Simulation summary

1. Al2SbAs in P-4m2, tetragonal, Ru interstitial (Ru_i), ordered phase of the alloy: DFT-HSE06 distance between Ru and its nearest neighbor Al in the +2 charge state 2.68 Å, distance between Ru and its nearest neighbor Al in the +1 charge state 2.63 Å, distance between Ru and its nearest neighbor Al in the 0 charge state 2.62 Å